Simulation summary

At the rev-vdW-DF2 level, adsorbed SiHCl2 on the Ni-terminated δ-phase Ni2Si(100) slab (lattice parameters b < a < c) with a preadsorbed Cl coverage of 5.7 nm⁻² (A = 1.05 nm²) (remark: the layer rearranges into a higher form than its reference, and a lower one may exist) shows a shortest Si–Ni bond length between adsorbate and surface of 2.25 Å, a shortest H–Ni bond length between adsorbate and surface of 1.59 Å, a r(Cl–Si) within the adsorbate of 2.06 Å and a r(Si–H) within the adsorbate of 1.71 Å.